Simulation summary

Compound, Space group, System, Theory, Minimum Ge–Ge separation [angstrom]
Ag25Ge2, I4/mmm, middle pair, r²SCAN, 4.127